[DFT (PBEsol)] VPd5Se in P4/mmm: volume = 16 Å^3/atom
[r2SCAN meta-GGA] CaSn2 in R-3m: net magnetization = 0.0 Bohr magnetons per atom
[r2SCAN meta-GGA] TiMn2Rh in P4mm: volume = 15 Å^3/atom
[HSE06+MBD-FI (on r2SCAN+rVV10's structures)] GaSiSbSe in R3m, scheme: MBD-FI, parts: layers: E_exf (HSE06+MBD-FI) = 12.4 meV/Å²
[r2SCAN meta-GGA] Eu3Dy2Si3 in I4/mcm (remark: 4f moments left out; the magnetic order is undecided): maximum local moment m_max = 6.85 Bohr magnetons, Js = 1.17 T, abs((N_↑ − N_↓)/(N_↑ + N_↓)) at EF = 41 %, E(lowest non-FM order) − E(FM) = 2 meV per magnetic atom
[r2SCAN+DMFT at 600 K with a fixed double counting] Rb2Ti2C9S4 in P-3m1, double counting: fixed, bands: r2scan, kelvin: 600: relative DMFT spectral weight of the magnetic ions at the poorer gap edge (taken as 0 for no gap or a gap set by a wide band) = 0.00 %
[r2SCAN meta-GGA] Fe2AgGe in P-1: formation enthalpy = 0.0 eV atom⁻¹
[r2SCAN+U] BeMn8SiB10O24Te2 in P-4: ρ_calc = 3.96 g/cm3, signed distance to the hull of all other phases (positive above) = 26 meV per atom
[r2SCAN meta-GGA] B2 FeRh in Pm-3m: formation enthalpy = -0.2 eV atom⁻¹
[r2SCAN meta-GGA] ScAsS in Pnma, (100) facet: specific surface energy = 0.6 J m⁻²
[r2SCAN+U+rVV10] SnO in P21/c: ρ_calc = 5.86 g/cm3 [experiment: SnO (tetragonal, PbO (red) type, P4/nmm): density = 6.25 g/cm³]
[r2SCAN meta-GGA] Ga2Ge7 in P21/m: formation enthalpy = 0.0 eV atom⁻¹
[r2SCAN+rVV10] AlCO4 in P-3: volume = 15 Å^3/atom
[r2SCAN meta-GGA] GdCo in I41/amd, (103) facet: workfunction = 2.9 eV
[HSE06 hybrid DFT] Zn4In2AsPTe4 in Pmm2: computed Eg^dir = 1.65 eV
[r2SCAN meta-GGA] CsAu in Cmcm, without spin polarization: computed Eg^dir = 0.48 eV
[r2SCAN meta-GGA] ZnAuF3 in Pmmm: net magnetization = 0.0 Bohr magnetons per atom
[r2SCAN+U] SrMnGa2O6 in C2/m: formation enthalpy = -2.3 eV atom⁻¹
[r2SCAN+rVV10] BiRu2O5 in P4/mmm: ρ_calc = 8.49 g/cm3, signed distance to the hull of all other phases (positive above) = 302 meV per atom, atomisation energy per atom = 4.70 eV atom⁻¹, Fermi-level density of states = 0.29 per eV per atom
[r2SCAN+rVV10] InAlSe2S in Cmc21: formation enthalpy = -0.9 eV atom⁻¹
[r2SCAN meta-GGA] Rb3Hg3Cd in C2/m: formation enthalpy = -0.2 eV atom⁻¹
[r2SCANh] CaAl2S4 in Pc: formation enthalpy = -1.6 eV atom⁻¹
[r2SCAN+U+rVV10] FeTiSnO6 in P2: formation enthalpy = -2.2 eV atom⁻¹
[r2SCAN meta-GGA] MgMnScO4 in R3m: volume = 11 Å^3/atom
[the RPA on a second structure type (on r2SCAN's orbitals)] NaCl-type MgSe, type: zinc blende: zinc-blende relative energy ΔEZB (RPA) = 10 meV per atom, magnitude of the RPA total-energy difference relative to the zincblende (B3) phase = 10 meV per atom
[r2SCAN+rVV10] InBS3 in P-1: computed Eg^dir = 1.94 eV
[r2SCAN meta-GGA] TbFeSi in Pnma: ρ_calc = 7.45 g/cm3, signed distance to the hull of all other phases (positive above) = 81 meV per atom, Fermi-level density of states = 0.36 per eV per atom
[HSE06 hybrid DFT] Tl2TiO5 in Pnma: formation enthalpy = -1.6 eV atom⁻¹
[r2SCAN meta-GGA] ZnScNb2N5 in Pnma: computed band-gap energy = 1.1 eV
[r2SCAN+U+rVV10] BiCo2GaO5 in P21/c: formation enthalpy = -1.5 eV atom⁻¹
[r2SCAN+rVV10] AgAu2BiO in I4/mmm: volume = 18 Å^3/atom
[r2SCAN meta-GGA] TaCo4Ge4 in C2/m: maximum local moment m_max = 1.25 Bohr magnetons, Js = 0.00 T, abs((N_↑ − N_↓)/(N_↑ + N_↓)) at EF = 0.00 %